First-principles data

HSE gives ordered RbMg0.5Cd0.5F3 (Fm-3m) an energy of formation of -3.0 eV/atom. optPBE-vdW predicts that SnAg2SrS3Se (P21) (remark: doubtful: it includes the strain energy of another functional's geometry) has an energy of formation of -0.8 eV/atom.